First-principles data

[HSE06 on r²SCAN+rVV10 geometries] substrate-free ZrO₂ film 2 cation layers thick, cut parallel to the (010) plane of the monoclinic P21/c crystal, no adsorbates (remark: not checked against measurements; it may have no barrier to the lower form; only metastable): surface formation energy (mean of both faces) = 1.98 J m-2, relative energy with the bulk monoclinic (P21/c) phase set to zero = 1651.9 meV per cation, magnitude of the vacuum-level step across the film = 0.01 eV
[one-shot HSE06 on r²SCAN+rVV10 orbitals and geometries] antipolar Pbca HfO₂ (100) slab in vacuum (6 cation layers), hkl in the 10.0 × 5.2 × 5.0 Å cell setting, 4 H₂O/26 Å² adsorbed on each face (remark: the same calculation in r2SCAN+rVV10 missed its lab check): surface formation energy (mean of both faces, relative to the crystal and free H2O at 0 K) = -0.63 J m-2, average adsorption energy E_ads per H₂O molecule, referenced to the clean slab (negative if favourable) = -1.061 eV